DFT results

Calculations on a loss peak (mostly the Si-O stretch of O bonded to Ge and Si) in the infrared difference spectrum (after less before, reacting groups only, field normal to the surface, 20 cm-1 line width) of the step Ge-O-H* + Hf(NMe2)4 → Ge-O-Hf(NMe2)3* + HNMe2 (earlier: GeCl4 binds at O-H and loses Cl as HCl, then H2O replaces the grafted group's Cl with OH, releasing HCl (three times)) on alpha-cristobalite SiO2 (101) surface carrying 4.9 × 10¹⁴ single silanols/cm² (cell area 1.6 nm²) with r2SCAN+rVV10 (remark: such values missed their lab check in r2SCAN+rVV10; the product may have lower forms) yield a harmonic frequency of 1139 cm-1.